## Mg2Pd8Zn (Cmmm)
GGA-PBEsol results
average DOS within approximately ±0.4 eV of the Fermi level: 0.741 states/eV per atom

## Sc2AsSb (R-3m), Sn on the Sb site, 1-in-7 replacement
r²SCAN results
average DOS within approximately ±0.4 eV of the Fermi level: 0.233 states/eV per atom

## Au2Cu4Sn3Bi3 (P3m1), Pt on the Au site (next to 6 Bi and 2 Cu), 1-in-6 replacement
r2SCAN+SOC results
average DOS within approximately ±0.4 eV of the Fermi level: 0.393 states/eV per atom

## BaCaRh2Ge2 (P4mm), Sb on the Ge site (site 2 of 2), 1-in-8 replacement
GGA-PBEsol results
remark: doubtful: the average over energy may be far from the value at the Fermi level itself, and can even change the other way
average DOS within approximately ±0.4 eV of the Fermi level: 0.551 states/eV per atom

## Zr2Co (I4/mcm), Hf on the Zr site, 1-in-16 replacement
r2SCAN+SOC results
average DOS within approximately ±0.4 eV of the Fermi level: 1.023 states/eV per atom

## HfMoSi (Pnma)
GGA-PBEsol results
average DOS within approximately ±0.4 eV of the Fermi level: 0.451 states/eV per atom

## Hf2CuGa (Fm-3m), Co on the Cu site, doped with 25% cobalt
GGA-PBEsol results
remark: doubtful: the cells may differ in a second way, such as a distortion that only some of them made, so their differences needn't come from the stated change
average DOS within approximately ±0.4 eV of the Fermi level: 0.642 states/eV per atom

## La2Zn7Ga (P-4m2), neutral vacancy on the La sublattice, 30 atoms per supercell
HSE06 results
average DOS within approximately ±0.4 eV of the Fermi level: 0.431 states/eV per atom

## Ti3Sn (Pm-3m), Cu on the Sn site, 1-in-8 replacement
MS-PBEl results
average DOS within approximately ±0.4 eV of the Fermi level: 1.341 states/eV per atom

## Sr2Rh3CuGa4 (P-4m2), neutral H interstitial, 30-atom cell
r²SCAN results
average DOS within approximately ±0.4 eV of the Fermi level: 0.479 states/eV per atom

## Ca3RhGa3Ge2 (P-62m)
LDA results
average DOS within approximately ±0.4 eV of the Fermi level: 0.456 states/eV per atom

## PtNi3Si2 (P4mm), Al on the Si site (next to 5 Ni and 4 Pt), 1-in-8 replacement
OFR2 results
average DOS within approximately ±0.4 eV of the Fermi level: 0.226 states/eV per atom

## TiWN2 (P3m1)
r2SCAN+SOC results
average DOS within approximately ±0.4 eV of the Fermi level: 0.564 states/eV per atom

## La2Ag3Zn4In (P-4m2), neutral La-on-Zn antisite (site 1 of 3), 30-atom cell
GGA-PBEsol results
average DOS within approximately ±0.4 eV of the Fermi level: 0.673 states/eV per atom

## Hf2Zr3Sb3 (P63/mcm), Ta on the Hf site, 1-in-8 replacement
GGA-PBEsol results
average DOS within approximately ±0.4 eV of the Fermi level: 0.840 states/eV per atom

## Ba2IrO4 (I4/mmm), S substituting for O (next to 1 Ir), 1 in 20
r2SCAN+D3(BJ) results
average DOS within approximately ±0.4 eV of the Fermi level: 0.466 states/eV per atom